Calculated properties

Ag1 Al1 As4 Si2 in I-4, carriers: holes by a thermal average over PBEsol's bands (fitted to HSE06's, with spin-orbit coupling) → valence-band conductivity effective mass based on HSE06 bands 0.603 m_e